Q: What does MACE-MPA-0 (machine-learned potential) give for Ag3Zn3In in P6_3/m?
A: The E_f is -0.03 eV atom⁻¹.